Calculated properties

* the reaction CH3C* → CH3* + C* on Ru(10-15): r2SCAN+rVV10//rev-vdW-DF2 (remark: the same calculation in rev-vdW-DF2 missed its lab check) barrier height from the adsorbed reactant to the transition state 1.12 eV
* the reaction NH2NH* → NHNH* + H* on Mo(321): optB88-vdW//rev-vdW-DF2 (remark: the same calculation in rev-vdW-DF2 missed its lab check) barrier height from the adsorbed reactant to the transition state 0.88 eV